Simulation summary

the reaction Al(N(CH3)2)3* + RuCl4* → Al(N(CH3)2)3Cl* + RuCl3* on Al/Ru-terminated RuAl(110) by RPBE//rev-vdW-DF2 (remark: further bonds break past the saddle) => activation barrier from the separately adsorbed reactants 0.97 eV
m-ZrO2(-111) fluorinated to 18.0 F per nm², reaction Zr* + 4 F* + H2(g) → Zr vacancy + ZrHF3(g) + HF(g) at a top Zr atom (originally bonded to 6 F; already out on the surface, 6.4 Å from its lattice site), in a rebuilt form of the surface, 1.33 nm² cell by RPBE//r2SCAN+rVV10 (remark: r2SCAN+rVV10 missed its lab check on which materials etch; the surface has many rebuilt forms, and lower ones may exist; the surface is metastable, as it has a lower form) => overall reaction energy per atom removed 3.01 eV
clean Ru(0001) surface, band of the up-and-down vibration of H bonded to three Ru (one mode per cell) at the reacting site after the step NH2* → NH* + H* (earlier: NH2 is adsorbed alone), 1.0 nm² cell by PBEsol (remark: not checked against measurements; the product may have lower forms) => infrared intensity (per cell, field normal to the surface) 0.1 km/mol
F-Ge(100) surface (2×1, 1 F on each dimer atom), etch step (*Ge)GeF3 + F2(g) → *GeF + GeF4(g) (F2 breaking the last Ge-Ge back bond; once the site has reacted with 2 F2), 1.28 nm² cell by HSE06-D3(BJ)//r2SCAN+rVV10 (remark: not checked against measurements; may include the relief of strain in an etched pit) => reaction energy (from the separated reactants to the separated products) -5.25 eV
amorphous oxide with a metal composition of In:Ga:Zn = 2:1:2, O atom (bonded to 3 In and 1 Ga; 2.96 Å from the defect) at an O vacancy (charge 0; the missing O was bonded to 2 In and 1 Ga; nearest metals In at 1.5 Å, In at 2.0 Å, Ga at 2.1 Å, Ga at 3.2 Å and Zn at 3.4 Å) by r2SCAN (remark: such values missed their lab check; a learned potential made the glass) => quadrupole coupling C_Q of ¹⁷O 2.58 MHz, field-gradient asymmetry η 0.18
(V_O + F) near the interface of GaN(0001) with overlying Al2SiO5, 0.8 Å into the amorphous Al2SiO5 from interface 1, the Ga face, (0001), of GaN against Al2SiO5 by r2SCAN (remark: one site in one model; a lower structure may be missing; not checked against measurements) => binding energy (positive if bound) relative to interstitial F 2.7 Å into the amorphous Al2SiO5 (Fermi level at the VBM of GaN) 1.93 eV, binding energy (positive if bound) relative to interstitial F 2.7 Å into the amorphous Al2SiO5 (Fermi level at mid-gap of GaN) 1.93 eV
amorphous Ga-Zn oxide (Ga:Zn = 1:1), O atom (bonded to 1 Ga and 2 Zn; 3.53 Å from the defect) at interstitial H (charge -1; as H on metal; nearest metals Zn at 1.6 Å, Zn at 1.8 Å, Ga at 3.1 Å, Ga at 3.2 Å and Zn at 3.3 Å) by r2SCAN (remark: such values missed their lab check; a learned potential made the glass; usually not the lowest form at this charge) => quadrupole coupling C_Q of ¹⁷O 4.93 MHz, field-gradient asymmetry η 0.62
bare (001) surface of monoclinic WO3, etch step CF4(g) → CF3 (on 1 O) + F (on 1 W) (CF4 breaking its C-F bond), 1.08 nm² cell by transition-state theory on ωB97M-V//r2SCAN+rVV10 (remark: not checked against measurements; a lower path may exist) => log10 of the rate of crossing the barrier in s⁻¹ (from the gas at 1 Torr, per free site, 25 °C) -38.2, log10 of the rate of crossing the barrier in s⁻¹ (from the gas at 1 Torr, per free site, 250 °C) -21.0, log10 of the rate of crossing the barrier in s⁻¹ (from the gas at 1 Torr, per free site, 600 °C) -11.7, log10 of the rate constant of crossing the barrier in s⁻¹ (from the adsorbed state, 25 °C) -33.2, log10 of the rate constant of crossing the barrier in s⁻¹ (from the adsorbed state, 250 °C) -13.8, log10 of the rate constant of crossing the barrier in s⁻¹ (from the adsorbed state, 600 °C) -3.5
a Ga dangling bond (backed by three As) near the interface of Al2O3 on In0.5Ga0.5As(110), 1.2 Å into the In0.5Ga0.5As from interface 1, the upper (110) face of In0.5Ga0.5As against Al2O3, total charge 0, reaction: Ga-H + H2O → Ga-OH + H2 by r2SCAN+rVV10 (remark: one path at one site in one model; not checked against measurements) => energy of the initial state relative to the neutral passivated site alone and H2O in the gas -0.78 eV, energy of the transition state relative to the neutral passivated site alone and H2O in the gas 0.04 eV
(10-14) MnCl2, reaction Mn* + 2 Cl* + 2 HI(g) → Mn vacancy + MnI2(g) + 2 HCl(g) at a top Mn atom (originally bonded to 5 Cl), 1.58 nm² cell by ωB97M-V//r2SCAN+rVV10 (remark: r2SCAN+rVV10 missed its lab check on which materials etch) => overall reaction energy per atom removed 2.82 eV
antiferrodistortive SrTiO3, Re_{Ti} defect, net spin 2 μB at charge +1 and 3 μB at charge 0 by DD-r2SCAN (remark: the carrier changes its orbital on the way; depends on the cell's size; may include a distortion of the host itself; from an extrapolated curve; such barriers missed their lab check, and real ones can be far lower) => classical capture barrier from the configuration-coordinate curves (hole capture at charge 0) 0.80 eV
the reaction SiI2OCH3* → CH3O* + SiI2* on Si-terminated HfSi(210) (axes b < c < a) by optB88-vdW//rev-vdW-DF2 (remark: not checked against measurements) => reaction energy (each species adsorbed separately) -0.10 eV
HfO2/SiO2 gate stack on Si0.75Ge0.25(001) biaxially strained to Si, Si atom (bonded to 1 F at 1.61 Å, 2 Ge at 2.34 to 2.35 Å and 1 Si at 2.42 Å; bonded to the added F; 0.7 Å into the Si0.75Ge0.25 from the Si0.75Ge0.25/SiO2 interface at the channel's lower face) at a Si dangling bond (backed by two Ge and one Si) with added F (charge 0; at the Si0.75Ge0.25/SiO2 interface at the channel's lower face) in a stack by r2SCAN ΔSCF on HSE06 geometries (remark: atoms' shifts narrowly missed their lab check; one small model of the interface; the alloy is an ordered stand-in; the frozen core made Si's shifts 12% too large in test molecules) => core-level Si 2p binding-energy shift (relative to the mean line inside the Si0.75Ge0.25 without the defect) 1.08 eV
Cl-passivated Si(111) (one Cl per top-layer Si) after substitution of F for Cl at 7.8 nm⁻², recoil ejection of F from the surface, kick along the outward normal to the F atom, which has 1 F-Si bond to the surface and is outermost, 1.15 nm² cell at 0 K by RPBE on r2SCAN geometries (remark: the same calculation in r2SCAN missed its lab check on differences between elements' cohesive energies) => frozen-atom removal energy (to take neutral F far away with every atom frozen) 5.50 eV
non-crystalline SiO2 carrying 4.1 OH per nm² of surface, W atom (in Cl4W; bonded to 4 Cl, and to 2 O of the surface) of the adsorbed product of the step O-H* + O-WCl5* → (O)2WCl4* + HCl (earlier: WCl6 binds at O-H and loses Cl as HCl), coverage 0.69 per nm² by PBEsol ΔSCF on r2SCAN+rVV10 geometries (remark: not checked against measurements; one small patch, and a learned potential made the glass; the surface is metastable, as it has a lower form; the product may have lower forms; less sure, as electrons probably drifted into a level that the hole pulls down; less sure for a transition metal in a compound) => core-level W 4f7/2 binding-energy shift (relative to W bonded to 6 Cl in gaseous WCl6) -0.85 eV
a-Si2N2O with 1.7 NH2/nm², 3.4 OH/nm² and 3.4 NH/nm², Hf atom (bonded to 4 O, and to O of the surface) of intact adsorbed Hf(OMe)4, coverage 0.85 per nm² by r2SCAN+rVV10 (remark: one small patch, and a learned potential made the glass; the surface is metastable, as it has a lower form) => shortest bond length Hf-O 1.91 Å, longest bond length Hf-O 2.05 Å, bond length Hf-O (to the surface) 2.24 Å, height above the adsorbate-free surface's top heavy atom 0.9 Å
Sn_5/β-Si3N4(0001) (bare surface), unreacted with the surface by PBEsol (remark: the same calculation in r2SCAN+rVV10 missed its lab check; the surface is metastable, as it has a lower form) => energy of the heaped or upright form less the flat-lying form 1.33 eV
amorphous In-Ga-Zn oxide (In:Ga:Zn = 10:1:1), In atom (bonded to 6 O; 3.68 Å from the defect) at an O vacancy holding one H (charge -1; as H on metal; the missing O was bonded to 3 In; nearest metals In at 1.8 Å, In at 2.2 Å, In at 2.2 Å, In at 2.9 Å and In at 3.6 Å) by r2SCAN (remark: not checked against measurements; a learned potential made the glass; it may ionize in a larger cell; metals trap two of the electrons, and in HSE06 such forms are almost never as stable as charge +1; without the cell's charged background, about 0.2 eV higher per unit of positive charge; with the core hole its sign may differ) => initial-state In 1s binding-energy shift (relative to its element's mean in the defect-free film) -0.35 eV, initial-state In 1s binding-energy shift (relative to the same atom without the defect) -0.36 eV
C* on Cl-precovered, Si-terminated tetragonal WSi2(112) (4.8 Cl/nm²), 1.24 nm² cell by RPBE//rev-vdW-DF2 (remark: the same calculation in rev-vdW-DF2 missed its lab check on clean surfaces; the surface itself rearranges) => change in adsorption energy from the clean surface (positive if weaker) 0.28 eV
c-In2O3, Mn_{In} defect, C2-symmetric In site, charge +2, 2 unpaired electrons, no free-carrier scattering, 1e20 defects/cm³, 300 K, relaxation-time approximation by PBEsol (partly with r2SCAN force constants) + T-matrix and Boltzmann transport (remark: the same calculation in r2SCAN missed its lab check on dopants that give free carriers; the defect's scattering is probably a little low; leaves out scattering by the defect's spin or reorientation) => phonon frequency (below which 50% of the heat is carried) 1.3 THz, phonon mean free path (below which 50% of the heat is carried) 130 nm
supported Zn_3 cluster on bare GaN(10-10), unreacted with the surface by r2SCAN+rVV10 (remark: this method missed its lab check; the flat form isn't level) => energy of the heaped or upright form less the flat-lying form 0.50 eV
amorphous In-Ga-Zn oxide (In:Ga:Zn = 3:1:1), In atom (bonded to 6 O; 3.35 Å from the defect) at interstitial H (charge -1; as H on metal; nearest metals Zn at 1.9 Å, In at 1.9 Å, In at 2.1 Å, In at 3.1 Å and In at 3.2 Å) by r2SCAN (remark: such values missed their lab check, which had only other elements; a learned potential made the glass; usually not the lowest form at this charge; includes a lasting rearrangement of the glass; the sign means little, as η is near 1) => quadrupole coupling C_Q of ¹¹⁵In 152 MHz, field-gradient asymmetry η 0.95
H out-diffusion at the Si-terminated hexagonal MoSi2(10-11) surface, the most weakly bound atom of an adsorbed layer of 9.8 H atoms/nm² (7 per cell), with the others left on the surface, from its most stable site 2.15 to 4.3 Å deep to that up to 2.15 Å deep, no tunneling by rev-vdW-DF2 + harmonic transition-state theory (remark: not checked against measurements) => log10 of the rate constant in s⁻¹ (200 °C) 9.0, log10 of the rate constant in s⁻¹ (300 °C) 9.8, log10 of the rate constant in s⁻¹ (400 °C) 10.3
thermal ALD of RhSi on Si-terminated MnP-type RhSi(011) (axes b < a < c) from [RhCl(CO)2]2, then Si3H8, doses: 10 Pa for 2 s then 100 Pa for 10 s, with 5 s purges by a mean-field microkinetic model on optB88-vdW//rev-vdW-DF2 (worse than guessing on published processes) (remark: this model missed its lab check; growth from the precursor alone may be false; the model has no sink for the precursor's carbon, so any that stays limits growth; some by-products' volatility is assumed; saturation is unsure, as dense layers rebuild the surface; self-limited growth; the deposit may be partly another silicide or the metal) => net Rh growth per cycle (200 °C) 7.2 atoms/nm², net Si growth per cycle (200 °C) 9.7 atoms/nm²